Simulation summary

1. amorphous InGaZnO4 (cooled at 270 K/ps), O atom (bonded to 1 In and 2 Zn at 1.85 to 2.08 Å), defect-free, quenched sample 2: HSE06 on r2SCAN geometries (remark: such values missed their lab check; a learned potential made the glass) ¹⁷O quadrupolar coupling constant C_Q 3.20 MHz
2. amorphous Ga2O3, O atom (bonded to 3 Ga; 3.52 Å from the defect) (the higher in coupling of 2 such) at an O vacancy (charge +2; the missing O was bonded to 3 Ga; nearest metals Ga at 1.9 Å, Ga at 2.0 Å, Ga at 2.1 Å, Ga at 2.7 Å and Ga at 2.9 Å): HSE06 on r2SCAN geometries (remark: such values missed their lab check; a learned potential made the glass) ¹⁷O quadrupolar coupling constant C_Q 6.00 MHz
3. amorphous mixed oxide of indium, gallium and zinc in the atomic proportions 4:2:3, O atom (bonded to 3 In and 1 Zn; 3.92 Å from the defect) at interstitial H (charge +1; as a hydroxyl; nearest metals Ga at 2.5 Å, In at 2.5 Å, In at 2.6 Å, Ga at 2.7 Å and In at 2.8 Å): r2SCAN (remark: such values missed their lab check; a learned potential made the glass) ¹⁷O quadrupolar coupling constant C_Q 2.04 MHz, EFG tensor asymmetry 0.46
4. amorphous mixed oxide of indium, gallium and zinc in the atomic proportions 2:1:3, O atom (bonded to 1 Ga and 2 Zn; to 1 Ga and 3 Zn without the defect; 1.47 Å from the defect) at interstitial H (charge +1; as a hydroxyl; nearest metals Zn at 2.3 Å, Zn at 2.3 Å, Zn at 2.7 Å, Zn at 2.7 Å and Ga at 2.8 Å): HSE06 on r2SCAN geometries (remark: such values missed their lab check; a learned potential made the glass) ¹⁷O quadrupolar coupling constant C_Q 4.44 MHz
5. amorphous mixed oxide of indium, gallium and zinc in the atomic proportions 2:1:2, O atom (bonded to 3 In and 1 Ga; 3.62 Å from the defect) at interstitial H (charge -1; as a hydroxyl; nearest metals In at 2.6 Å, Zn at 2.7 Å, In at 2.7 Å, In at 2.7 Å and In at 2.8 Å): LAK on r2SCAN geometries (remark: such values missed their lab check; a learned potential made the glass; it may ionize in a larger cell; metals trap two of the electrons, and in HSE06 such forms are almost never as stable as charge +1; includes a lasting rearrangement of the glass) ¹⁷O quadrupolar coupling constant C_Q 4.53 MHz
6. amorphous In-Ga mixed oxide with a molar In-to-Ga ratio of 2:1, O atom (bonded to 4 In at 2.12 to 2.25 Å), undefected host, quenched structure no. 2: HSE06 on r2SCAN geometries (remark: such values missed their lab check; a learned potential made the glass; the sign means little, as η is near 1) ¹⁷O quadrupolar coupling constant C_Q -1.95 MHz
7. amorphous In-Ga-Zn oxide (In:Ga:Zn = 5:1:3), O atom (bonded to 3 In and 1 Zn; 2.91 Å from the defect) at interstitial H (charge +1; as a hydroxyl; nearest metals In at 2.5 Å, In at 2.5 Å, In at 3.0 Å, In at 3.0 Å and In at 3.0 Å): LAK on r2SCAN geometries (remark: such values missed their lab check; a learned potential made the glass) ¹⁷O quadrupolar coupling constant C_Q 2.43 MHz
8. amorphous Ga-Zn mixed oxide with a molar Ga-to-Zn ratio of 5:1, O atom (bonded to 3 Ga at 1.84 to 1.88 Å) (the higher in coupling of 2 such), undefected host, quenched structure no. 1: LAK on r2SCAN geometries (remark: such values missed their lab check; a learned potential made the glass) ¹⁷O quadrupolar coupling constant C_Q 5.86 MHz